Simulation summary

amorphous ZrO2, one N2 molecule, at one cell's bottleneck, in a ring of 4 Zr and 4 O atoms, centred 1.52 Å from the nearest atom of the undisturbed glass, closest contact N to O 2.05 Å | r2SCAN on r2SCAN+rVV10 geometries (remark: not checked against measurements; a learned potential made the glass; for the intact gas, which may also react with the glass; a lower path may be missing) | permeation activation energy EP (maximum along the most favorable pathway through the glass, measured from the free gas) 5.13 eV | diffusion barrier (highest point on the lowest-barrier path through the glass, relative to the lowest-energy site) 3.57 eV